Simulation summary

An N atom (in a molecule with no bond to the surface; bonded to 2 C and Si; accepting an H bond from O) of intact adsorbed SiH3(NiPr2) on low-cristobalite SiO2 (101) facet terminated by single silanols at 4.9/nm² (at a coverage of 0.61/nm²) was studied in r²SCAN ΔSCF on r²SCAN+rVV10 geometries (remark: its lab check passed, but had no case like this), where its N 1s core ionization energy (relative to the vacuum level of the surface with no adsorbate, calibrated using one experimental peak) equals 404.11 eV. Within r²SCAN+rVV10, a cluster of 6 Pt atoms on the bare TiN(100) surface (most stable structure that is 3D or stands on the surface) is found to have a minimum Pt–Pt distance within the cluster of 2.52 Å, a nearest-neighbor distance to a surface N atom of 2.00 Å, a Q_Bader of the cluster of -1.80 e, a cluster net spin magnetic moment from Hirshfeld analysis of 0.0 Bohr magnetons and an adhesion energy of the cluster to the support, without cluster relaxation energy (positive = attractive) of 13.36 eV. the unimolecular gas-phase decomposition of BH2(NH3) to BH2 + NH3 was studied in B2GP-PLYP-D3(BJ)//ωB97X-D3(BJ) (remark: not checked against measurements), where its bond dissociation energy at 0 K equals 1.24 eV. Within r²SCAN molecular dynamics, one impact of a neutral 4 eV Xe atom on bare Pt(111) (incident at 45° from the normal, on a line that passes 1.34 Å from Pt at the top and 1.03 Å from Pt at the top, slab at 0 K) (remark: one trajectory, not a mean) is found to have a maximum xenon penetration past the outermost surface atom (negative if short of it) of -1.90 Å, a closest-approach distance r_min of the projectile to any platinum atom of 2.39 Å and a peak recoil kinetic energy of any single Pt atom in the slab of 0.47 eV.